Simulation summary

Within HSE06 on r²SCAN geometries, Sb_Ga-doped α-Ga2O3 (R-3c) at 3.12% Ga-site occupancy (1.3×10^21 cm^-3) (neutral dopants in a periodic supercell, undoped r2SCAN lattice parameters, without SOC) (remark: not checked against measurements) is found to have a calculated band gap E_g of the undoped host of 4.616 eV and a calculated eigenvalue gap between occupied and empty bands of the doped system on the k-mesh used of 2.046 eV. Within TASK on r²SCAN geometries, Si-substituted cubic SrTiO3 (Pm-3m) ([Si] = 1.0×10²¹ cm⁻³, 6.25% of Ti sites) (neutral dopants in a periodic supercell, undoped r2SCAN lattice parameters, without SOC) (remark: not checked against measurements) is found to have a calculated band gap E_g of the undoped host of 2.707 eV and a calculated eigenvalue gap between occupied and empty bands of the doped system on the k-mesh used of 2.641 eV.